Cu7 Ni1 (space group Fm-3m, no. 225), (001) in-plane biaxial strain of +2%
functional: WC
average DOS within approximately ±0.2 eV of the Fermi level: 0.325 states/eV per atom
elastic strain energy: 2.565 meV per atom
average in-plane stress (tensile positive): 2.070 GPa

As1 Ga1 In1 P1 (space group Pm, no. 6), (100) in-plane biaxial strain of +1.5%
functional: HSE06@PBE
calculated electronic band gap: 0.81 eV